Simulation summary

Formula  Symmetry  Method  Hole conductivity effective mass (directional harmonic mean) [m_0]
InGaAl3P5  Imm2  PBE+D4  0.319